Formula, Space group, Method, Bulk modulus [GPa]
InGeSe, R-3m, DFT (r2SCAN), 25